Computed values

Si(100)-(2×1), with one H on each dimer atom, one impact of a neutral 50 eV Ar atom, incident at 55° from the normal, on a line that passes 1.07 Å from H 1.4 Å above the top and 1.85 Å from Si at the top, slab at 0 K, depths below the host's highest atom, negative above it
functional: r2SCAN molecular dynamics
remark: one trajectory, not a mean
distance from the projectile to its nearest atom (at 0.8 fs): 2.99 Å
distance from the projectile to its nearest atom (at 5 fs): 2.40 Å
distance from the projectile to its nearest atom (at 9.2 fs): 1.91 Å
distance from the projectile to its nearest atom (at 13.5 fs): 1.68 Å
distance from the projectile to its nearest atom (at 18.2 fs): 2.06 Å
distance from the projectile to its nearest atom (at 23.1 fs): 2.09 Å